When Al4C3 (0001) with a TaP (101) overlayer is calculated with r2SCAN+rVV10, the d_min (film–substrate) is 2.42 Å and the interface dipole barrier is 1.31 eV.

When SrZn2As2 (0001) with a PtGe (101) overlayer is calculated with r2SCAN+rVV10, the d_min (film–substrate) is 2.51 Å and the interface dipole barrier is 0.757 eV.

When BaSi2O5 (100) with a NbRu (101) overlayer is calculated with r2SCAN+rVV10, the d_min (film–substrate) is 2.20 Å and the interface dipole barrier is 4.04 eV.

When Ba3V2O8 (0001) with a TiN (100) overlayer is calculated with r2SCAN+rVV10, the d_min (film–substrate) is 2.17 Å and the interface dipole barrier is 2.30 eV.

We ran r2SCAN+rVV10 on GaP (100) with a Ni (100) overlayer and found that its d_min (film–substrate) is 2.15 Å and its interface dipole barrier is -1.07 eV.

When rhombohedral GeTe (11-20) with a Cr2AlC (0001) overlayer is calculated with r2SCAN+rVV10, the d_min (film–substrate) is 2.30 Å and the interface dipole barrier is 0.436 eV.

When BaTi2O5 (10-1) with a ScPt3 (110) overlayer is calculated with r2SCAN+rVV10, the d_min (film–substrate) is 2.10 Å and the interface dipole barrier is -0.101 eV.

We ran r2SCAN+rVV10 on CaIn2P2 (0001) with a SrNb4O6 (001) overlayer, lattice match 2 and found that its d_min (film–substrate) is 3.25 Å and its interface dipole barrier is -2.98 eV.

When I4/mcm Ta2Ni(101) on Fddd SrN6(011) is calculated with r2SCAN+rVV10, the d_min (film–substrate) is 1.91 Å and the interface dipole barrier is -0.346 eV.

We ran r2SCAN+rVV10 on AuSn (0001) with an In (101) overlayer, lattice match 2 and found that its d_min (film–substrate) is 2.70 Å.

We ran r2SCAN+rVV10 on rhombohedral BaTiO3 (11-20) with a Sm (0001) overlayer and found that its d_min (film–substrate) is 2.25 Å and its interface dipole barrier is -0.205 eV.

When Fm-3m Ag(111) on P-3m1 Pr2O3(0001) is calculated with r2SCAN+rVV10, the d_min (film–substrate) is 2.54 Å and the interface dipole barrier is 1.03 eV.